[r²SCAN on r²SCAN+rVV10 geometries] Cl/Si0.5Ge0.5(100)-(2×1) with two Cl per dimer, one on each atom, surface Si atom (bonded to Cl and 2 Ge, and to O of the adsorbate; 1.7 Å below the adsorbate-free surface's top heavy atom) beside reacted N2O (split into N2 (with no bond to the surface) and O (on Si)), at a coverage of 0.82/nm² (remark: one random arrangement of the alloy; other products may be lower): Bader charge of Si (ground state) = 1.80 e, Bader charge of Si (with the core hole, counting its charge) = 1.20 e
[rev-vdW-DF2] reaction MoH(NH3)Cp2* → Mo(NH3)Cp2* + H* on Mo/N-terminated β-Mo2N(001) (remark: this method missed its lab check; an adsorbate's ring lies on the surface, and has nearly left its metal): activation barrier from the adsorbed reactant = 0.21 eV
[BEEF-vdW on rescaled rev-vdW-DF2 geometries] Pd in place of one Ni atom 4.3 Å below the Al-terminated NiAl(100) surface (remark: the same calculation in rev-vdW-DF2 missed its lab check on pure metals; the clean slab may be magnetic): substitution energy (Pd taken from solid Pd, Ni returned to ferromagnetic solid Ni) = -0.11 eV
[HISS] diamond-cubic Ge (Fd-3m), Al–Al defect pair (Al_Ge–Al_Ge), spin magnetic moments of 0 and 1 μB in charge states 0 and -1, respectively (remark: the pair isn't bound at some charges): mass-weighted displacement ΔQ between the charge states (0/-1) = 1.82 amu^½ Å, largest displacement of an atom between the charge states (0/-1) = 0.17 Å